DFT results

LaNi$_4$Zn in Cmmm, #65, in the unit cell of LaPd$_4$Zn
functional: LDA (VWN)
calculated energy gap: 0.00 eV

ordered PtS$_{0.6}$SeTe$_{0.4}$ in P3m1, #156, pressurized to 4 GPa
functional: HSE06+D3(BJ)
calculated energy gap: 0.00 eV

HfSn3S3Se5 in P3m1, +1% uniaxial strain along [11-20]
functional: HSEsol
calculated energy gap: 1.04 eV

Ag$_8$Ge in I4/mmm, #139
functional: HSE06
calculated energy gap: 0.00 eV

Sc$_2$TiInO in P4/mmm, #123
functional: HSE06
calculated energy gap: 0.00 eV

ZrS$_2$ in P6$_3$mc, #186, uniaxial [11-20] strain of +1%
functional: HSE06+D3
calculated energy gap: 1.91 eV
experiment: ZrS2 (P-3m1): band gap = 1.68 eV (n-type)

Zr2MoAu in P4/mmm
functional: HSEsol
calculated energy gap: 0.00 eV

ordered W$_{0.5}$Mo$_{0.5}$O$_3$ in R3m, #160
functional: HSE06
calculated energy gap: 3.45 eV

MnSi4 in Im-3m
functional: r2SCAN
calculated energy gap: 0.00 eV

CaRhNi in Imma, #74
functional: PBEsol
calculated energy gap: 0.00 eV

AgCuGa2Se4 in I-42m, on the lattice of AgCuAl2Se4
functional: evGW0@r²SCAN
calculated energy gap: 0.63 eV

ordered CaHg$_{0.5}$Zn$_{0.5}$Se$_2$ in R3m, #160, in the unit cell of Ca$_2$HgZnS$_4$
functional: DD-r²SCANH
calculated energy gap: 2.22 eV

Cs2KAlCl6 in Fm-3m
functional: HSE06
calculated energy gap: 6.04 eV

ZnSi in P2$_1$/m, #11
functional: HSE06
calculated energy gap: 0.00 eV

CuAlS2 in P63/mmc
functional: PBE0
calculated energy gap: 3.16 eV
experiment: CuAlS2 (chalcopyrite, I-42d): band gap = 3.35 eV

MgScAgNi in F-43m, #216
functional: HSE06
calculated energy gap: 0.00 eV